First-principles data

Compound & Method & Remark & Result \\
\hline
film of niobium arsenide (101) (I4$_{1}$md) on YAG (110) (Ia$\bar{3}$d) & r2SCAN+rVV10 & this method failed a lab check: work of separation & work of separation 1.57 J/m² \\
film of actinium (100) (Fm$\bar{3}$m) on diiridium phosphide (100) (Fm$\bar{3}$m) & r2SCAN+rVV10 & - & work of separation 4.18 J/m²; shortest distance across 2.91 Å; contact potential -2.41 eV \\